Simulation summary

* monoclinic ZnCdSe₂ (space group Cm), (010) slab, film thickness 4.1 Å: PBE (remark: doubtful: it includes the strain energy of another functional's geometry) surface energy 0.18 J m⁻²